compound, symmetry, functional, result
Mg2SnSe4, #62, HSE06, high-frequency relative permittivity 6.05; refractive index n 2.46; double refraction 0.219; sub-bandgap reflectance 0.178; electronic polarizability 26.2 Å³ per formula unit
GaPSe2S2, #16, r2SCAN and r2SCAN+rVV10, high-frequency relative permittivity 4.76; ionic permittivity 1.42; refractive index n 2.18; double refraction 0.167; sub-bandgap reflectance 0.138; electronic polarizability 21.3 Å³ per formula unit
Ba3La2(CO3)5F2, #12, HSE06, high-frequency relative permittivity 2.85; refractive index n 1.69; double refraction 0.148; sub-bandgap reflectance 0.066; electronic polarizability 33.1 Å³ per formula unit
InAlSb2, #160, HSE06, high-frequency relative permittivity 11.4; refractive index n 3.38; double refraction 0.016; sub-bandgap reflectance 0.296; electronic polarizability 23.6 Å³ per formula unit